DFT results

When trigonal HfZr₂C₃(101̄0) (P3̄m1) (8.5 Å thick film) is calculated with DFT (PBEsol), the vacuum work function is 3.61 eV.